Computed values

We ran r2SCAN on Sc$_2$InN (P6$_3$/mmc, #194) and found that its phonon-limited resistivity at 300 K along the best direction in r2SCAN, with any correction for spin-orbit coupling is 15.87 μΩ cm.

We ran r2SCAN on YPdIn (P$\bar{6}$2m, #189) and found that its phonon-limited resistivity at 300 K along the best direction in r2SCAN, with any correction for spin-orbit coupling is 28.78 μΩ cm.

When Ti$_4$AlN$_2$ (Cmcm, #63) is calculated with r2SCAN, the phonon-limited resistivity at 300 K along the best direction in r2SCAN, with any correction for spin-orbit coupling is 20.68 μΩ cm.

We ran r2SCAN on NiAl$_2$ (Fm$\bar{3}$m, #225) (spin-orbit: if heavy) and found that its phonon-limited resistivity at 300 K along the best direction in r2SCAN, with any correction for spin-orbit coupling is 5.42 μΩ cm, its ratio of the highest to the lowest resistivity by direction in r2SCAN, with any correction for spin-orbit coupling is 1.00, its phonon-limited resistivity at 77 K by Ziman's formula in r2SCAN, with any correction for spin-orbit coupling is 0.56 μΩ cm, its rise of the phonon-limited resistivity with temperature at 300 K in r2SCAN, with any correction for spin-orbit coupling is 0.393 % per K, its Drude lifetime of the electrons at 300 K in r2SCAN, with any correction for spin-orbit coupling is 13.8 fs and its plasma energy in r2SCAN, with any correction for spin-orbit coupling is 8.09 eV.

When La$_2$Pd$_4$Si$_3$P (P4mm, #99) is calculated with r2SCAN, the phonon-limited resistivity at 300 K along the best direction in r2SCAN, with any correction for spin-orbit coupling is 16.08 μΩ cm.

When NaCuGe (I4/mmm, #139) is calculated with r2SCAN, the phonon-limited resistivity at 300 K along the best direction in r2SCAN, with any correction for spin-orbit coupling is 8.94 μΩ cm.

We ran r2SCAN on La3YO (Pm-3m) and found that its phonon-limited resistivity at 300 K along the best direction in r2SCAN, with any correction for spin-orbit coupling is 37.61 μΩ cm.

We ran r2SCAN on Sc$_5$Se$_6$ (C2/m, #12) and found that its phonon-limited resistivity at 300 K along the best direction in r2SCAN, with any correction for spin-orbit coupling is 28.92 μΩ cm.

When ScAg2In4 (P4/mmm) is calculated with r2SCAN, the phonon-limited resistivity at 300 K along the best direction in r2SCAN, with any correction for spin-orbit coupling is 16.03 μΩ cm.

When YNiSi2 (Cmcm) is calculated with r2SCAN, the phonon-limited resistivity at 300 K along the best direction in r2SCAN, with any correction for spin-orbit coupling is 14.66 μΩ cm.

When Sc$_3$SeS$_2$ (P6$_3$mc, #186) (spin-orbit: if heavy) is calculated with r2SCAN, the phonon-limited resistivity at 300 K along the best direction in r2SCAN, with any correction for spin-orbit coupling is 46.83 μΩ cm, the ratio of the highest to the lowest resistivity by direction in r2SCAN, with any correction for spin-orbit coupling is 1.16, the phonon-limited resistivity at 77 K by Ziman's formula in r2SCAN, with any correction for spin-orbit coupling is 7.01 μΩ cm, the rise of the phonon-limited resistivity with temperature at 300 K in r2SCAN, with any correction for spin-orbit coupling is 0.372 % per K, the Drude lifetime of the electrons at 300 K in r2SCAN, with any correction for spin-orbit coupling is 6.8 fs and the plasma energy in r2SCAN, with any correction for spin-orbit coupling is 3.74 eV.

We ran r2SCAN on Sc$_2$BC$_2$ (I4/mmm, #139) and found that its phonon-limited resistivity at 300 K along the best direction in r2SCAN, with any correction for spin-orbit coupling is 11.97 μΩ cm.

When Pd$_6$Cd$_2$B (Fm$\bar{3}$m, #225) is calculated with r2SCAN, the phonon-limited resistivity at 300 K along the best direction in r2SCAN, with any correction for spin-orbit coupling is 6.34 μΩ cm.

We ran r2SCAN on Li$_4$CuGa$_3$ (P$\bar{4}$m2, #115) and found that its phonon-limited resistivity at 300 K along the best direction in r2SCAN, with any correction for spin-orbit coupling is 8.81 μΩ cm.

When KAg$_4$In$_8$ (I4/mmm, #139) is calculated with r2SCAN, the phonon-limited resistivity at 300 K along the best direction in r2SCAN, with any correction for spin-orbit coupling is 22.44 μΩ cm.

When Sc$_2$Cu$_3$Si (P6$_3$/mmc, #194) is calculated with r2SCAN, the phonon-limited resistivity at 300 K along the best direction in r2SCAN, with any correction for spin-orbit coupling is 30.83 μΩ cm.